First-principles data

PET-OMat-S (machine-learned potential) run on TiNi4 (R-3m) finished: atomic volume = 11.8 Å³ per atom